Computed values

At the PET-MAD-S 1.6 (machine-learned potential) level, Cs2Ba2BiSb (P-4m2) shows a volume of 53.8 Å³/atom.
At the HSE06 level, CoRh4Al5 (P4/m) shows a calculated band gap of 0.00 eV.
According to HSE06, YLuO2H2 (P-4m2) (in the unit cell of LaYO2H2) has a calculated smallest direct gap of 5.086 eV.
At the vdW-DF3-opt2 level, InSbS3 (Cmc2_1) shows an energy of formation of -0.50 eV/atom.
At the MVS level, Pb2CrO4 (I4/mmm) shows a density of states within about 0.2 eV of the Fermi level of 0.362 states/eV per atom, a spin polarisation near the Fermi level of 96.92 % and a largest spin moment on one atom of 2.252 μB.
At the r2SCAN level, MgTlBiCl6 (P312) ((11-20) plane strained biaxially by -1.2%) shows a volume of 30.8 Å³/atom.
At the PBEsol level, Ti2GeO (R-3m) shows a volume of 12.5 Å³/atom.
According to HISS, Fe3MnB2 (Fmm2) has a volume of 10.0 Å³/atom.